Simulation summary

[r²SCAN+rVV10 with HSE06 band edges] Fm-3m LaSb(100) on C2/c Y2SiO5(10-1) (remark: this method failed a lab check: a barrier's change between two metals on one substrate): electron barrier = 1.76 eV, hole barrier = 4.80 eV
[r²SCAN+rVV10] Rh(111)/MgSb₂O₆(101) (remark: this method failed a lab check: work of separation): work of separation = 1.28 J/m²
[r²SCAN+rVV10 with HSE06 band edges] SrF₂(110) with a Pd₂₀Te₇(01-12) overlayer (remark: this method failed a lab check: a barrier's change between two metals on one substrate): electron barrier = 4.32 eV, hole barrier = 4.76 eV
[r²SCAN+rVV10] P63/mmc MoTe2(0001) on Fm-3m Cs2SnCl6(111): work of separation = 0.257 J/m², shortest distance across = 3.95 Å, interface dipole = 0.290 eV
[r²SCAN+rVV10] La₃InTe₂ [Immm]: formation energy = -1.43 eV per atom
[r²SCAN with HSE06 band edges] Lu₃Si₅/Si(110): electron barrier = 0.750 eV, hole barrier = 0.369 eV
[r²SCAN+rVV10] bilayer of YTe₃: normal stiffness = 53.3 GPa/nm, shear stiffness = 14.5 GPa/nm, gap between the layers' outermost nuclei = 3.73 Å
[r²SCAN+rVV10 with HSE06 band edges] TeO₃(11-20) with an Al(100) overlayer, coincidence cell 2 (remark: this method failed a lab check: a barrier's change between two metals on one substrate): electron barrier = -0.407 eV, hole barrier = 3.55 eV